Calculated properties

Task: estimate the DFT (PBEsol) result for Ni10InSn5 (#71) (remark: doubtful: the cell and its end members may not have kept one structure).
Answer: energy of mixing from Ni5In3 and Ni5Sn3 in the Cmmm structure -2.689 meV/atom